MACE-MPA-0 (machine-learned potential) gives Nb4Ir4Ga2BiSb [I-4, No. 82] (remark: without LO-TO splitting) a highest Γ-point phonon frequency of 205 cm⁻¹.
PET-MAD-S 1.6 (machine-learned potential) predicts that LaInAl3 [I4mm, No. 107] (remark: without LO-TO splitting) has a highest Γ-point phonon frequency of 348 cm⁻¹.
PBEsol gives La2NiCu [Amm2] (remark: without LO-TO splitting) a highest Γ-point phonon frequency of 152 cm⁻¹.
PBEsol gives KCaIrH6 [F-43m, No. 216] (remark: without LO-TO splitting) a highest Γ-point phonon frequency of 2017 cm⁻¹.
MEAM (force field) gives PtNi5 [P-6m2] (-1.5% biaxial strain in the (0001) plane) (remark: without LO-TO splitting) a highest Γ-point phonon frequency of 294 cm⁻¹.
r2SCAN+rVV10 gives Sn2NiF6 [P-3, No. 147] (remark: without LO-TO splitting) a highest Γ-point phonon frequency of 431 cm⁻¹.
r²SCAN gives InAlPAs [R3m, No. 160] (ε_biax = +1% in the (0001) plane) (remark: without LO-TO splitting) a highest Γ-point phonon frequency of 417 cm⁻¹.
r²SCAN predicts that Y2CuO2 [I4/mmm] (remark: without LO-TO splitting) has a highest Γ-point phonon frequency of 539 cm⁻¹.
PET-MAD-S 1.6 (machine-learned potential) predicts that TlPN2 [Fd-3m, No. 227] (same cell size and shape as CsPN2) (remark: without LO-TO splitting) has a highest Γ-point phonon frequency of 1186 cm⁻¹.
r²SCAN predicts that hcp silver (remark: without LO-TO splitting) has a highest Γ-point phonon frequency of 161 cm⁻¹.
vdW-DF3-opt2 gives Be2HgSSe2 [Cmc21, No. 36] (remark: without LO-TO splitting) a highest Γ-point phonon frequency of 532 cm⁻¹.
SevenNet-l3i5 (machine-learned potential) predicts that Au2Ga2Te3Se [C2, No. 5] (ε_biax = -1.2% in the (001) plane) (remark: without LO-TO splitting) has a highest Γ-point phonon frequency of 189 cm⁻¹.
BEEF-vdW gives InFBrI [R3m, No. 160] (remark: without LO-TO splitting) a highest Γ-point phonon frequency of 239 cm⁻¹.
EAM (force field) gives W2Ta [Cmcm, No. 63] (remark: without LO-TO splitting) a highest Γ-point phonon frequency of 214 cm⁻¹.
r²SCAN gives HfNb2O7 [Pa-3, No. 205] (P = 4 GPa) (remark: without LO-TO splitting) a highest Γ-point phonon frequency of 1010 cm⁻¹.
r²SCAN gives GeSiC2 [P-4m2] (remark: without LO-TO splitting) a highest Γ-point phonon frequency of 795 cm⁻¹.